DFT results

When a neutral Fe monovacancy in tetragonal Y3Fe2B2N3 in I4/mmm (50-atom cell) is calculated with SCAN+rVV10, the near-Fermi-level density of states (DOS, window half-width ≈ 0.4 eV) is 0.268 states/eV per atom, the spin polarization near E_F is -8.76 %, the cell spin magnetic moment is 14.87 μB and the highest spin magnetic moment among all atomic sites is 2.108 μB. When HfMnO4 in P2/c is calculated with HISS (remark: not the ground state), the highest spin magnetic moment among all atomic sites is 2.719 μB. When a neutral Sr self-interstitial in tetragonal Sr2PdCu4Sb3 in P-4m2 (30-atom cell) is calculated with PBEsol, the near-Fermi-level density of states (DOS, window half-width ≈ 0.4 eV) is 0.313 states/eV per atom. We ran PBEsol on the (110) surface of TiW2Mn in F-43m (6.5 Å film) and found that its ⟨d_NN⟩ is 2.587 angstrom, its slab thickness d between the centres of the outermost atoms is 4.468 angstrom and its shortest interatomic distance d_min is 2.539 angstrom. We ran optPBE-vdW on MgLaNi2As2 in C2/m and found that its near-Fermi-level density of states (DOS, window half-width ≈ 0.4 eV) is 0.477 states/eV per atom. When orthorhombic Y2Rh2Zn in Immm is calculated with HISS, the near-Fermi-level density of states (DOS, window half-width ≈ 0.4 eV) is 0.373 states/eV per atom. We ran evGW0@r²SCAN on Sb on the Te site in tetragonal ordered RbNa0.5Li0.5Te in P-4m2 (1 in 8) and found that its theoretical HOMO-LUMO gap is 1.624 eV. We ran r2SCAN on Cu on the Ni site in tetragonal SrRuNiSi2 in I-4m2 (1 in 5) and found that its ΔE_sub is 0.95 eV. When the (001) surface of Au2Al in I41/amd (17.1 Å film) is calculated with v2-sregTM, the WF is 4.63 eV. We ran PBEsol on the (111) surface of NpH2 in Fm-3m (11.8 Å film) (remark: not the ground state) and found that its magnetic moment is 1.35 μB per atom. When a neutral O self-interstitial in tetragonal cadmium iron oxide in I41/amd (28-atom cell, from the pure elements) is calculated with MS-B86bl (remark: doubtful: it includes the strain energy of another functional's geometry), the formation energy is 1.78 eV. We ran r2SCAN on I substituting for Se in a sheet of VSe2 (1 in 24) (remark: doubtful) and found that its WF is 5.14 eV. We ran r²SCAN+D3(BJ)+SOC on Sn substituting for Ga (5-fold site) in Fr2Ga3 in Fmmm (1 in 18) (remark: doubtful: it includes the strain energy of another functional's geometry) and found that its ΔE_sub is 0.40 eV. We ran HSE06 on a neutral Al-on-Hf antisite in HfIr4Al3 in P4/mmm (32-atom cell) and found that its near-Fermi-level density of states (DOS, window half-width ≈ 0.4 eV) is 0.223 states/eV per atom. We ran r2SCAN on the (010) surface plane of monoclinic Ge2Sb2SeTe4 in Cm (5.9 Å film) and found that its E_vac − E_CBM is 3.79 eV. We ran r2SCAN on tetragonal Ta4Ru2NiPdSn4 in I-4 and found that its formation energy is -0.29 eV per atom. When the (010) surface plane of monoclinic RhCu5 in C2/m (7.3 Å film) is calculated with PET-OMat-S (machine-learned potential), the E_surf is 1.71 J/m2. We ran HSE06 on the (010) surface plane of monoclinic scandium sesquitelluride in C2/m (18.2 Å film) and found that its ⟨d_NN⟩ is 2.866 angstrom, its slab thickness d between the centres of the outermost atoms is 16.68 angstrom and its shortest interatomic distance d_min is 2.776 angstrom. When cubic RuRhAlSi in F-43m is calculated with vdW-DF-cx, the near-Fermi-level density of states (DOS, window half-width ≈ 0.4 eV) is 0.345 states/eV per atom. We ran TM on a film with its surfaces parallel to the (0001) planes of Co2Si3 (about 9 Å thick, with Al for the outermost Si) and found that its near-Fermi-level density of states (DOS, window half-width ≈ 0.2 eV) is 0.297 states/eV per atom. When the (110) surface plane of cubic MgYAuAg in F-43m (9.7 Å film) is calculated with HSE06 (remark: doubtful: it includes the strain energy of another functional's geometry), the E_surf is 1.00 J/m2. When the (100) surface plane of orthorhombic V2Ni3 in Cmcm (6.3 Å film) is calculated with r2SCAN, the near-Fermi-level density of states (DOS, window half-width ≈ 0.2 eV) is 0.892 states/eV per atom, the spin polarization near E_F is 12.94 % and the highest spin magnetic moment among all atomic sites is 1.144 μB. We ran PBEsol on Pb substituting for Ga (next to 1 P and 3 Sb) in InGa4P2Sb3 in Cm (1 in 12) and found that its ΔE_sub is 1.45 eV. We ran LDA on orthorhombic ordered In0.75Al0.25P0.5As0.5 in Cmm2 and found that its hole effective mass m_h* harmonically averaged over directions is 0.113 m_e.